Simulation summary

Ag (Fm-3m, #225), substitutional Cu solute on the Ag site at a coherent (111) twin boundary by r2SCAN (VASP) (remark: this method missed its lab check; no larger than its uncertainty) => Δγ per 1% of sites (dilute random solution estimate) -0.1 mJ/m²